Simulation summary

| Formula | Symmetry | Case | Functional | Remark | Result |
|---|---|---|---|---|---|
| GaAlO<sub>3</sub>(11-20) | R3c | 4.9 Å thick layer | PBEsol | - | specific surface energy 1.8 J m-2 |
| TiTaNbC<sub>3</sub>(010) | Imm2 | 8.8 Å thick layer | PBE | doubtful: it includes the strain energy of another functional's geometry | specific surface energy 1.4 J m-2 |
| NbPt<sub>2</sub>(010) | Immm | 9.9 Å thick layer | LDA | - | WF 5.0 eV |
| NbSiC<sub>2</sub>(11-20) | R3m | 9.6 Å thick layer | AM05 | - | density of states N(E) averaged over approximately E<sub>F</sub> ± 0.2 eV 0.331 states/eV per atom |
| AgBiPCl | - | two-dimensional structure, biaxial strain ε<sub>∥</sub> = +1% | BLYP | doubtful | CBM depth below vacuum 3.5 eV |
| B2 ScAl | - | - | PBEsol | - | volume 19 Å³ per atom |
| NaSn2 | Fmmm | (100) surface, 9.3 Å film | PBE | doubtful | density of states N(E) averaged over approximately E<sub>F</sub> ± 0.2 eV 0.471 states/eV per atom |
| Si<sub>5</sub>C(100) | Imm2 | 3.5 Å thick layer | WC | - | CBM depth below vacuum 4.2 eV |